First-principles data

hydroxylated monoclinic HfO₂(001) surface (7.6 bridging OH/nm²), surface O atom (bonded to 2 Hf, and to Zr of the adsorbate; 0.1 Å below the adsorbate-free surface's top heavy atom; one of 2 alike) beside reacted ZrCp(NMe2)3 (turned into C11H24N3Zr (with H from the slab, on Hf and O)), adsorbate coverage of 0.95 per nm² | PBEsol ΔSCF on r2SCAN+rVV10 geometries (remark: its lab check passed, but had no case like this; other products may be lower) | binding energy E_b of the oxygen 1s level with respect to the vacuum level of the surface without adsorbates (calibrated to one measured line) 534.92 eV | O 1s CLS relative to the substrate component -0.48 eV
cubic ordered Ga₀.₇₅Al₀.₂₅P (P-43m), point defect W_Ga, ordered alloy, under the most favorable growth conditions for the defect, Δμ_W = 0 eV and Δμ_Ga = -0.21 eV relative to the elemental phases | r2SCAN with HSE06 band edges (remark: not checked against measurements) | defect formation energy at the valence band maximum (q = +3) 2.31 eV | defect formation energy at the valence band maximum (q = +2) 1.88 eV | defect formation energy at the valence band maximum (q = +1) 1.82 eV | defect formation energy at the valence band maximum (q = 0) 2.99 eV | defect formation energy at the valence band maximum (q = -1) 4.76 eV | defect formation energy at the valence band maximum (q = -2) 7.37 eV
originally adsorbate-free (101) facet of anatase TiO₂ after an uptake of 7.8 HCl per nm², removal of one surface atom as H2O(g), surface unit cell of 1.16 nm² | HSE06//r2SCAN+rVV10 (remark: not checked against measurements; a rebuilt layer, which a real surface needn't reach; an upper bound) | removal energy at the easiest site found, with any ligands taken from the surface 0.58 eV
cubic RuTi (Pm-3m), Y diffusing by the vacancy mechanism, occupying the Ti lattice site, associated with a missing Ti atom | RPBE on r2SCAN geometries (remark: not checked against measurements) | solute–vacancy binding energy (positive = attractive) 0.19 eV
2H-aluminum nitride, nearest-neighbor Ca_Al–C_N pair, charge +1, spin 1/2, about Cs symmetry, nucleus: Al with 4 N at 1.85 to 1.91 Å, 1.91 Å from the atom with the most spin, mean of 2 alike | HSE06 (remark: this charge is never the stable one; the isotropic part lacks core polarization) | smallest-magnitude principal value of the ²⁷Al hyperfine tensor -26.3 MHz | intermediate-magnitude principal value of the ²⁷Al hyperfine tensor -28.6 MHz | largest-magnitude principal component of A(²⁷Al) -29.5 MHz
gaseous GaMe3(thf), name: trimethyl(tetrahydrofuran)gallium | ωB97M-V//ωB97X-D3(BJ) (remark: the ion is at best metastable) | excess-electron orbital RMS radius, dissociated anion 2.4 angstrom
amorphous 1:4:1 indium-gallium-zinc oxide, O atom (bonded to 4 Ga; 3.67 Å from the defect) at interstitial H (charge -1; as a hydroxyl; nearest metals Zn at 2.3 Å, Ga at 2.3 Å, In at 2.5 Å, Ga at 2.8 Å and Ga at 3.0 Å) | HSE06 on r2SCAN geometries (remark: such values missed their lab check; a learned potential made the glass; metals trap two of the electrons, and in HSE06 such forms are almost never as stable as charge +1) | ¹⁷O quadrupole coupling C_Q (eQV_zz/h) 2.13 MHz
Al diffusion along the fcc Cu Σ3[1-10](112) STGB | PBEsol (remark: the same calculation in r2SCAN missed its lab check) | activation enthalpy of diffusion in the [1-10] direction, including any defect formation enthalpy 1.36 eV | activation enthalpy of diffusion in the [11-1] direction, including any defect formation enthalpy 1.65 eV | change in diffusion activation energy from bulk to boundary (direction of lowest activation energy) -0.62 eV | Q_gb,min − Q_bulk + E_seg -0.73 eV
single Ni atom adsorbed on the pristine β-Si₃N₄(0001) surface | transition-state theory on r2SCAN+rVV10 (remark: this method missed its lab check on barriers; functionals disagree on its spin; the surface is metastable, as it has a lower form) | adatom hop rate per path along the easy diffusion direction at 25 °C 5.1e-11 s⁻¹ | adatom hop rate per path along the easy diffusion direction at 100 °C 2.1e-06 s⁻¹ | adatom hop rate per path along the easy diffusion direction at 250 °C 0.39 s⁻¹ | adatom hop rate per path along the easy diffusion direction at 400 °C 330 s⁻¹
SiC (P63mc), C vacancy at the Si core of the Frank partial of vacancy type, 4H polytype, Burgers vector 1/4[0001], line along ⟨11-20⟩, fault plane (0001), lowest core structure found, one defect per 12.3 Å of line | r2SCAN (remark: not checked against measurements) | +1/0 charge-state transition energy at the dislocation core, referenced to the bulk valence band edge 0.93 eV | charge transition level ε(+2/+1) in the bulk, relative to the VBM 1.21 eV | charge transition level ε(+1/0) in the bulk, relative to the VBM 1.41 eV | charge transition level ε(0/-1) in the bulk, relative to the VBM 2.30 eV | charge transition level ε(-1/-2) in the bulk, relative to the VBM 2.31 eV
InGaZnO₄ (amorphous, surface OH: 6.9 nm⁻²), band of the O-H stretch of weakly hydrogen-bonded OH bonded to Ga (one mode per cell) at the reacting site before the step O-H* + Si(OEt)4 → O-Si(OEt)3* + EtOH, 1.2 nm² supercell | rev-vdW-DF2 (remark: such values missed their lab check in r2SCAN+rVV10; one small patch, and a learned potential made the glass) | harmonic normal-mode frequency 3661 cm⁻¹
reaction Zr(N(CH3)2)3(Cp)* + H* → Zr(N(CH3)2)2(Cp)* + HN(CH3)2* on Al-terminated D023-ZrAl3(110) | harmonic transition-state theory on optB88-vdW//rev-vdW-DF2 (remark: the same calculation in rev-vdW-DF2 missed its lab check on barriers; the saddle is only one stage's, and another may be higher; DFT didn't follow the whole path) | 200 °C forward rate constant per site at unit coverages, log10(k/s⁻¹) 0.3 | 300 °C forward rate constant per site at unit coverages, log10(k/s⁻¹) 2.5 | 400 °C forward rate constant per site at unit coverages, log10(k/s⁻¹) 4.1 | log10 of the reverse rate coefficient in s⁻¹ per surface site at 300 °C, for unit coverages of the reacting species -7.1